{"compound": "otherwise Cl-covered Ge(001)-2×1", "system": "reaction Ga(CH3)3(g) → Ga(CH3)2* + CH3* (dissociative adsorption) at the two atoms of one dimer (bare Ge and bare Ge), 2.56 nm² cell", "method": "r2SCAN+rVV10", "d_Ga-Ge (new bond, final state) [angstrom]": 2.49, "d_C-Ge (new bond, final state) [angstrom]": 1.96}